Simulation summary

Rb2WCl4F2 in C2/m was studied in r²SCAN+U+rVV10, where its magnetic moment equals 0.00 μB/atom.

NbNiS₂ in P2₁/c, #14 was studied in r²SCAN+rVV10, where its formation energy equals -0.85 eV/atom.

Ag3OsBr2F6 in C2/m was studied in DFT (r2SCAN), where its field gradient Vzz (Br) equals 15.7 ×10²¹ V/m², its field gradient's asymmetry (Br) equals 0.68, its quadrupole coupling size (Br) equals 117 MHz and its highest NQR line (Br) equals 62.9 MHz.

IrPdSnZn in I4̄m2, #119 was studied in DFT (r2SCAN), where its mean Bader charge (Ir) equals -1.00 e, its mean Bader charge (Pd) equals -0.41 e, its mean Bader charge (Zn) equals 0.56 e and its mean Bader charge (Sn) equals 0.85 e.

ClFr₂H in R3̄m, #166 was studied in r²SCAN+rVV10, where its electron effective mass equals 0.47 m_e.

Within DFT (r2SCAN), CdO₈P₂Zn₂ in P1̄, #2 is found to have a field gradient Vzz (Cd) of 22.6 ×10²¹ V/m², a field gradient's asymmetry (Cd) of 0.40, a field gradient Vzz (Zn) of -1.90 ×10²¹ V/m², a field gradient's asymmetry (Zn) of 0.91, a quadrupole coupling size (Zn) of 5.60 MHz and a highest NQR line (Zn) of 1.50 MHz.

Within r²SCAN+rVV10, the 121Sb Mössbauer spectrum of SbF5 in C2/c is found to have an isomer shift against InSb (Sb) of 9.05 mm/s, a quadrupole coupling (Sb) of -14.72 mm/s, a field gradient Vzz (Sb) of 33.6 ×10²¹ V/m² and a field gradient's asymmetry (Sb) of 0.01.

AlGaIr₂Mn₂Ti₂ in C222, #21 was studied in DFT (r2SCAN), where its elastic constant (C11) equals 231 GPa, its elastic constant (C12) equals 140 GPa, its elastic constant (C13) equals 141 GPa, its elastic constant (C22) equals 192 GPa, its elastic constant (C23) equals 168 GPa and its elastic constant (C33) equals 191 GPa.

Within DFT (r2SCAN), RuPdAl2 in P4/mmm is found to have an absorption of a small sphere in water (400 to 700 nm) of 18 μm²/μm³ and an absorption of a small sphere in water (700 to 1350 nm) of 6.6 μm²/μm³.

Within DFT (r2SCAN), GaMg₂Pt₉ in P4/mmm, #123 is found to have a permittivity at 633 nm (ε1) of 1.9 and a permittivity at 633 nm (ε2) of 26.

Within r²SCAN+rVV10, LaSe₈Y₆ in Fm3̄m, #225 is found to have a plasma frequency of 4.03 eV, a rms Fermi velocity of 6.51 ×10⁵ m/s and a resistivity times mean free path of 20.9 ×10⁻¹⁶ Ω m².

Al₃Cu₁₂Ge in P4/mmm, #123 was studied in DFT (r2SCAN), where its interband ε2 (0.5 eV) equals 68, its interband ε2 (0.75 eV) equals 24, its interband ε2 (1 eV) equals 13, its interband ε2 (1.25 eV) equals 8.2, its interband ε2 (1.5 eV) equals 7.3 and its interband ε2 (2 eV) equals 5.0.